Simulation summary

| formula | case | theory | remark | result |
|---|---|---|---|---|
| α-quartz SiO2(10-10) with 7.6 vicinal silanols per nm² | band of the Si-O stretch of OH bonded to Hf and Si (2 modes per cell) at the reacting site after the step O-H* + HfCl4 → O-HfCl3* + HCl, 1.3 nm² cell | rev-vdW-DF2 | the product may have lower forms | mean bond distance of the stretching bonds 1.655 Å |
| hydroxylated monoclinic HfO2(-111) with terminal and bridging OH densities of 2.3 and 2.3 nm⁻² respectively | band of the antisymmetric Mo-O stretch of O bonded to Hf and Mo (2 modes per cell) at the reacting site before the step O-H* + O-MoO2Cl* → (O)2MoO2* + HCl (earlier: MoO2Cl2 binds at O-H and loses Cl as HCl), slab model with a cell area of 1.3 nm² | rev-vdW-DF2 | other bonds also changed, which the equation doesn't show | mean bond distance of the stretching bonds 1.784 Å |
| (110) surface of GaAs with one OH group bonded to each outermost gallium and one hydrogen atom to each outermost arsenic | band of the O-H stretch of weakly hydrogen-bonded OH bonded to Ga (one mode per cell) at the reacting site after the step O-H* + MoO2Cl2 → O-MoO2Cl* + HCl, slab model with a cell area of 1.4 nm² | PBEsol | the product may have lower forms | mean bond distance of the stretching bonds 0.986 Å |
| Ru(0001) with 0.25 ML of O in hcp hollows, (2×2) | band of the antisymmetric N-C stretch of CH3 bonded to N (the higher in wavenumber of 2 such; 2 modes per cell) at the reacting site after the step Ti(NMe2)4 → Ti(NMe2)3* + NMe2*, slab model with a cell area of 1.0 nm² | rev-vdW-DF2 | the product may have lower forms | mean bond distance of the stretching bonds 1.450 Å |
| pristine Ir(111) | band of the symmetric N-H stretch of NH2 bonded to two Ir (2 modes per cell) at the reacting site after the step N2H4 → NH2* + NH2* (N2H4 dissociates at its N-N bond), slab model with a cell area of 1.0 nm² | rev-vdW-DF2 | the product may have lower forms | mean bond distance of the stretching bonds 1.026 Å |
| (OH + H)/Si(100)-(2×1) with one pair on every dimer and all pairs oriented alike along the row | band of the Si-O stretch of OH bonded to Si (one mode per cell) at the reacting site after the step O-H* + O-MoO2Cl* → (O)2MoO2* + HCl (earlier: MoO2Cl2 binds at O-H and loses Cl as HCl), slab model with a cell area of 1.2 nm² | rev-vdW-DF2 | the product may have lower forms | mean bond distance of the stretching bonds 1.688 Å |
| bare Rh(111) | band of the antisymmetric Rh-C stretch of C bonded to O and three Rh (mixed with the skeletal bend at C bonded to O and three Rh; one mode per cell) at the reacting site after the step Ni(CO)4 → Ni(CO)3* + CO*, 1.0 nm² cell | r2SCAN+rVV10 | the product may have lower forms | mean bond distance of the stretching bonds 2.058 Å; axial component of the bond's Cartesian interatomic force constant 3.1 eV/Å²; fraction of the band's vibrational character from the assigned motion 60 % |
| bare Mo(110) | band of the symmetric Mo-C stretch of CH3 bonded to three Mo (mixed with the rock of CH3 bonded to three Mo; one mode per cell) at the reacting site before the step Me* → CH2* + H* (earlier: Me is adsorbed alone), 1.1 nm² cell | rev-vdW-DF2 | - | mean bond distance of the stretching bonds 2.342 Å |
| clean Si0.25Ge0.75(001)-2×1 | band of the symmetric C-H stretch of CH3 bonded to Si (one mode per cell) at the reacting site after the step SiH3CH3(g) → SiH2CH3* + H* (at the two atoms of one dimer (bare Si and bare Si)), slab model with a cell area of 2.5 nm² | rev-vdW-DF2 | the product may have lower forms | mean bond distance of the stretching bonds 1.102 Å |
| (10-10) surface of AlN with one NH2 group bonded to each outermost aluminum and one hydrogen atom to each outermost nitrogen | band of the N-H stretch of NH bonded to three Al (one mode per cell) at the reacting site after the step N-H* + N-Hf(NH2)3* → (N)2Hf(NH2)2* + NH3 (earlier: HfCl4 binds at N-H and loses Cl as HCl, then NH3 replaces the grafted group's Cl with NH2, releasing HCl (three times)), slab model with a cell area of 0.9 nm² | PBEsol | the product may have lower forms | mean bond distance of the stretching bonds 1.037 Å |
| OH-terminated amorphous InGaZnO4 (6.9 OH nm⁻²) | band of the symmetric C-H stretch of CH3 bonded to Al (2 modes per cell) at the reacting site after the step O-H* + AlMe3 → O-AlMe2* + CH4, slab model with a cell area of 1.2 nm² | r2SCAN+rVV10 | one small patch, and a learned potential made the glass; the product may have lower forms | mean bond distance of the stretching bonds 1.098 Å; axial component of the bond's Cartesian interatomic force constant 29.2 eV/Å² |
| W(110), with half a layer of O in threefold hollows (2×1) | band of the C-H stretch of CH3 bonded to N (the lower in wavenumber of 2 such; one mode per cell) at the reacting site after the step SiMe3(NMe2) → SiMe3* + NMe2*, 1.1 nm² cell | r2SCAN+rVV10 | the product may have lower forms | mean bond distance of the stretching bonds 1.110 Å; axial component of the bond's Cartesian interatomic force constant 24.0 eV/Å² |